monoclinic LaO8Ta2Y (space group C2) | r2SCAN (remark: doubtful: it includes the strain energy of another functional's geometry) | formation enthalpy -3.56 eV atom⁻¹
C14 Mg2Sr | PBEsol | formation enthalpy -0.11 eV atom⁻¹ [lab value: formation enthalpy = -21.3 kJ/mol (MgZn2 type (C14), 298 K)]
monoclinic CoFe2Ni (space group Cm) | SevenNet-0 (machine-learned potential) | formation enthalpy -0.06 eV atom⁻¹
rhombohedral Bi2GaO6Sc (space group R3) | PBE | formation enthalpy -1.93 eV atom⁻¹
tetragonal AgBrCl3Li3 (space group I4mm) | PBE | formation enthalpy -1.43 eV atom⁻¹
trigonal SSeZr (space group P3m1) | SevenNet-l3i5 (machine-learned potential) (remark: doubtful: it includes the strain energy of another functional's geometry) | formation enthalpy -1.41 eV atom⁻¹
rhombohedral ordered AlTe0.5Se0.5 (space group R3m), 2D sheet, 1L | MACE-MPA-0+D3(BJ) (machine-learned potential) | formation enthalpy -0.40 eV atom⁻¹
Cs4SnPbCl12 (space group P4/mmm) | PET-OMAD-S (machine-learned potential) | formation enthalpy -1.49 eV atom⁻¹
monoclinic GeNiPtSi (space group Pm) | r²SCAN+rVV10 (remark: doubtful: it includes the strain energy of another functional's geometry) | formation enthalpy -0.47 eV atom⁻¹
rhombohedral PtRh (space group R-3m) | r2SCAN | formation enthalpy 0.00 eV atom⁻¹
monoclinic BiNbO4 (space group P2/c) | PBE | formation enthalpy -2.15 eV atom⁻¹
3R-NbS2 (space group R3m) | PET-OMat-S (machine-learned potential) (remark: doubtful: it includes the strain energy of another functional's geometry) | formation enthalpy -1.00 eV atom⁻¹ [lab value: NbS2 (phase not stated): formation enthalpy = -356 kJ/mol (298.15 K)]